Task: estimate the DFT-PBEsol result for Co2CdO3 in P3m1, #156 (remark: not the ground state).
Answer: speed of sound (shear waves, polycrystal) 1.528 km s⁻¹ and Debye characteristic temperature from elastic data 224.0 K

Q: What does hybrid DFT (HSE06) give for Pt2Ta in Immm, #71?
A: The speed of sound (shear waves, polycrystal) is 2.397 km s⁻¹ and the Debye characteristic temperature from elastic data is 319.1 K.

Task: estimate the DFT-PBEsol result for In2AgCuS2Se2 in P1, #1.
Answer: speed of sound (shear waves, polycrystal) 1.891 km s⁻¹ and Debye characteristic temperature from elastic data 220.2 K

Task: estimate the PET-MAD-S 1.6 (machine-learned potential) result for ZnAl3P2 in C2/m, #12.
Answer: speed of sound (shear waves, polycrystal) 2.167 km s⁻¹ and Debye characteristic temperature from elastic data 286.4 K